Computed values

Q: What does DFT (r2SCAN) give for V2MoRu [Fm-3m, #225] (at 6 GPa)?
A: The lowest zone-centre optic mode frequency (negative when imaginary) is 212.4 cm-1.

Task: estimate the DFT (PBEsol) result for ordered Ga0.125Al0.875N [Pmm2, #25] (+1.5% uniaxial strain along [001]).
Answer: longest Ga bond length in the first coordination shell 1.949 angstrom and average Poisson strain -0.519 %